[DFT-PBE] ZrPtSi2 in Pmn21, +1.2% biaxial strain in the (010) plane: DOS near EF (about ±0.2 eV) = 0.305 states/eV per atom, E_strained − E_unstrained = 3.329 meV per atom, average in-plane normal stress (+ tensile, − compressive) = 2.681 GPa
[PBE+SOC] θ-TaN in No. 187, +1% biaxial strain in the (0001) plane: DOS near EF (about ±0.2 eV) = 0.023 states/eV per atom
[DFT-PBEsol] lead niobium zirconium oxide Pb2NbZrO6 in No. 123, +2% biaxial strain in the (001) plane: DOS near EF (about ±0.2 eV) = 0.374 states/eV per atom
[DFT-PBE] lead calcium niobium oxide PbCaNb2O6 in No. 123: DOS near EF (about ±0.2 eV) = 0.298 states/eV per atom